First-principles data

r2SCAN meta-GGA predicts that NaVSe2 (R-3m, #166) has a magnetization M of 0.50 μ_B/atom.
r²SCAN+U predicts that TlCrF4 (C2/c, #15) has a magnetization M of 0.00 μ_B/atom.